Calculations on orthorhombic C6H15Cl3CuN2O (Pna21, #33) (at 0.5 GPa) with B1WC yield a largest on-site spin moment of 0.627 μ_B.

With PBEsol, we obtain for La4Sc4Ge4CN (Cmmm) (+0.8% uniaxial strain along [100]) a cell volume per atom of 22.0 Å³ per atom.

With optPBE-vdW, we obtain for monoclinic Ba3Ag2Sb4 (C2/m, #12) (+3% shear strain between [001] and [010]) a theoretical band gap Eg of 0.00 eV.

With r2SCAN, we obtain for monoclinic NbWGe2Si2 (C2/m, #12) (-0.8% biaxial strain in the (001) plane) a DOS within ~0.2 eV of EF of 0.249 states/eV per atom, a strain energy Es of 2.579 meV per atom and a mean in-plane normal stress in the tension-positive convention of -3.265 GPa.

Calculations on CrInO4 (P-3m1) with PBEsol yield a hole effective mass mh* harmonically averaged over directions of 1.783 mₑ.

Experimentally, MnPt3 (Cu3Au type, Pm-3m) has a saturation moment per atom of 1.03 μB (77 K). Calculations on L12 MnPt3 (spins up-up-down-down) with r2SCAN+SOC yield a magnetic moment per atom of 0.00 μ_B/atom.

With PBEsol+D3(BJ), we obtain for orthorhombic Al2PAs (Pmn21, #31) an electron band mass of 0.32 mₑ.

Calculations on rhombohedral chromium(III) telluride (Cr2Te3) (R-3, #148) (on the lattice of Ti2Te3) with PBEsol+DMFT yield a highest long-lived on-site d-electron moment in the paramagnetic (PM) phase of 3.442 μ_B and a maximum equal-time d-shell moment of 3.659 μ_B.

Calculations on orthorhombic W2MoGe6 (C222, #21) with PET-OMAD-S (machine-learned potential) yield a cell volume per atom of 14.9 Å³ per atom.

With PET-OMAD-S (machine-learned potential), we obtain for trigonal Mg6Rh2Pt (P-3m1, #164) (-2% biaxial strain in the (0001) plane) a cell volume per atom of 16.1 Å³ per atom.

With SG4, we obtain for triclinic C9H5N (P-1, #2) (at 2 GPa) a theoretical band gap Eg of 2.77 eV.

Calculations on rhombohedral Co3Zn (R-3m, #166) with PET-OMat-S (machine-learned potential) yield a cell volume per atom of 11.5 Å³ per atom.

Calculations on tetragonal TaAsTe (P4/nmm, #129) with WC yield a theoretical band gap Eg of 0.00 eV.

Calculations on trigonal HfZrMoS6 (P-31m, #162) with PET-OMat-S (machine-learned potential) (remark: doubtful: it includes the strain energy of another functional's geometry) yield a configurational energy (P312 ordering taken as zero) of -4.211 meV per atom.

Calculations on trigonal ZnSnSeTe (P3m1, #156) with rVV10 yield a lowest optical phonon frequency at Γ (imaginary shown as negative) of 20.23 cm⁻¹.

Calculations on orthorhombic Cu2NiSn3 (Cmmm, #65) with HSE06 (remark: without LO-TO splitting) yield an ω_max(Γ) of 204 cm⁻¹.

With rev-vdW-DF2, we obtain for monoclinic HfTi3Si2Ge2 (Pm, #6) a formation enthalpy of -0.67 eV atom⁻¹.

Calculations on Mn6CN2 (P-31m) (at 15 GPa) with HSE06 (remark: doubtful) yield a cell volume per atom of 10.2 Å³ per atom.

Calculations on triclinic Sc2InAl2N5 (P-1, #2) with SevenNet-l3i5+D3(BJ) (machine-learned potential) yield a cell volume per atom of 10.5 Å³ per atom.

Calculations on AuSn4InSb4 (P2) (-1.5% uniaxial strain along [001], other dimensions held) with rev-vdW-DF2 (remark: doubtful) yield a DOS within ~0.2 eV of EF of 0.481 states/eV per atom.

Calculations on tetragonal CuAuInAlTe4 (I-4, #82) (+0.8% biaxial strain in the (110) plane) with optPBE-vdW yield a cell volume per atom of 31.8 Å³ per atom.

Calculations on tetragonal TiMoCo3Pt3 (P-4m2, #115) (on the lattice of TiMoCo3Al3) with r2SCAN yield a DOS within ~0.2 eV of EF of 0.708 states/eV per atom, a spin polarization near the Fermi level of -42.59 % and a largest on-site spin moment of 1.634 μ_B.

With LDA (VWN), we obtain for MgFe2B2 (I4/mmm) (remark: not the ground state) a DOS within ~0.2 eV of EF of 0.554 states/eV per atom, a spin polarization near the Fermi level of -56.39 % and a largest on-site spin moment of 1.168 μ_B.

With PBEsol, we obtain for monoclinic Ru3Co2Al5 (P2/m, #10) a formation enthalpy of -0.63 eV atom⁻¹.

Calculations on tetragonal CsRbPtCl4Br2 (I-4m2, #119) with PET-OMat-S (machine-learned potential) yield a cell volume per atom of 33.0 Å³ per atom.

Calculations on monoclinic CdI3 (C2, #5) (+0.8% biaxial strain in the (100) plane) with PBEsol yield a theoretical minimum direct energy gap of 1.982 eV.

Calculations on orthorhombic MoCr2C (Cmcm, #63) (+1.5% uniaxial strain along [100]) with r2SCAN yield a lattice constant a of 2.974 Å, a b of 8.495 Å, a unit-cell edge length c of 6.669 Å, a density ρ of 8.357 g/cm^3, a nearest-neighbor distance averaged over all atoms of 2.141 Å and a minimum first-shell coordination distance d_min of Mo of 2.297 Å.

With r2SCAN, we obtain for Sc5SeS4 (Immm) a cell volume per atom of 18.2 Å³ per atom.

With PBEsol+DMFT, we obtain for monoclinic IrCo2Ni8 (C2/m, #12) a highest long-lived on-site d-electron moment in the paramagnetic (PM) phase of 1.184 μ_B, a maximum equal-time d-shell moment of 1.728 μ_B and a quasiparticle mass enhancement of 2.334.

Calculations on tetragonal Au3VTe4 (P-42m, #111) with HSE06 (remark: doubtful: it includes the strain energy of another functional's geometry) yield a formation enthalpy of -0.11 eV atom⁻¹.

Calculations on orthorhombic V5Re6Si (Cmmm, #65) (on the lattice of V5Mn6Si) with r2SCAN yield a DOS within ~0.4 eV of EF of 0.421 states/eV per atom.

With MACE-MPA-0 (machine-learned potential), we obtain for rhombohedral Na2Hg2CaBi2 (R-3m, #166) (+1% biaxial strain in the (0001) plane) a strain energy Es of 0.736 meV per atom and a mean in-plane normal stress in the tension-positive convention of 0.370 GPa.